DFT results

r²SCAN gives a defect pair of a Se substitutional on S and a Se substitutional on S in 2H-MoS2 (P63/mmc) (2H polytype, at the measured lattice, charge 0) (remark: such values missed their lab check, which had only other elements) a Mo 3d core-electron binding energy shift ΔCEBE referenced to defect-free bulk (initial-state model, mean of 3 atoms at a distance of 1.9 Å from the defect centre) of -0.13 eV, a S 2p core-electron binding energy shift ΔCEBE referenced to defect-free bulk (initial-state model, mean of 11 atoms at a distance of 3.5 Å from the defect centre) of -0.02 eV, an initial-state ΔBE(Mo 3d) vs. defect-free crystal (single atom at r = 3.7 Å from defect center) of -0.04 eV, a Mo 3d core-electron binding energy shift ΔCEBE referenced to defect-free bulk (initial-state model, mean of 2 atoms at a distance of 4.8 Å from the defect centre) of -0.04 eV, a Mo 3d core-electron binding energy shift ΔCEBE referenced to defect-free bulk (initial-state model, mean of 2 atoms at a distance of 4.9 Å from the defect centre) of -0.04 eV and an initial-state ΔBE(S 2p) vs. defect-free crystal (single atom at r = 5.7 Å from defect center) of -0.03 eV.